Calculated properties

Al3Na4Ge3O12I in P-43n, temperature: 300 by Boltzmann equation in r2SCAN -> mean lattice thermal conductivity in r2SCAN at 300 K 2.55 W/(m K), lattice thermal conductivity in its worst direction at 300 K by the Boltzmann equation in r2SCAN 2.55 W/(m K), ratio of the best direction's lattice thermal conductivity to the worst's at 300 K by the Boltzmann equation in r2SCAN 1.00, mean width of the phonons, as a share of their frequency, at 300 K by the Boltzmann equation in r2SCAN 2.6 %, share of the lattice thermal conductivity that is tunnelling between modes at 300 K by the Boltzmann equation in r2SCAN 18 %
Er4Al2O9 in P21/c by r2SCAN -> density 7.30 g/cm³, energy above competing phases 33 meV/atom
BiLi in P4/mmm by linear response in PBEsol, with spin-orbit coupling -> electron-phonon coupling λ, with spin-orbit coupling 0.62
PtHfGe in Pnma by r2SCAN (remark: only rough, in a semimetal) -> ratio of the second-greatest to the greatest of the three principal plasma energies 0.77